DFT results

With GGA-PBE, we obtain for InCu3O2 in Pmma, orthorhombic a volume of 16.1 Å³/atom.